Simulation summary

Calculations on Sr5SnS6 [C2/m] with r2SCAN+rVV10 yield a conduction-band effective mass of 0.44 m_e.

With r²SCAN, we obtain for K2RuOF4 [Pbam] a conduction-band effective mass of 0.66 m_e.

Calculations on Tl3Pr2PmS6 [C2/m] with r2SCAN+rVV10 yield a conduction-band effective mass of 0.87 m_e.

With r²SCAN, we obtain for strontium tantalum oxynitride (SrTaO2N) [Pmc2_1] a conduction-band effective mass of 0.73 m_e.

With r2SCAN+rVV10, we obtain for KTlCdBr6 [P312] a conduction-band effective mass of 0.69 m_e.

Calculations on C19H13Cl2NO2S [P-1] with r2SCAN+rVV10 yield a conduction-band effective mass of 8.10 m_e.

Calculations on Rb2UTe3 [C2/m] with r2SCAN+rVV10 yield a conduction-band effective mass of 7.50 m_e.

With r²SCAN, we obtain for CuPdSbSe3 [P2_12_12_1] a conduction-band effective mass of 0.48 m_e.

With r²SCAN, we obtain for GdOF [P4/nmm] a conduction-band effective mass of 5.60 m_e.

Calculations on ZnMn11O16 [C222] with r2SCAN+U yield a conduction-band effective mass of 1.40 m_e.

Calculations on Cs3La2TbSe6 [C2/m] with r2SCAN+rVV10 yield a conduction-band effective mass of 0.54 m_e.

With r2SCAN+U, we obtain for BiMnPaO6 [P312] a conduction-band effective mass of 5.30 m_e.

Calculations on SrAl2GeO6 [C2/c] with r²SCAN yield a conduction-band effective mass of 0.45 m_e.

Calculations on Sr2GaGeN [P21/m] with r²SCAN yield a conduction-band effective mass of 0.56 m_e.

Calculations on Cs2CeAg2Te4 [C2/m] with r2SCAN+rVV10 yield a conduction-band effective mass of 28.00 m_e.

Calculations on Cs2NaAs [P6_3/mmc] with r2SCAN+rVV10 yield a conduction-band effective mass of 0.20 m_e.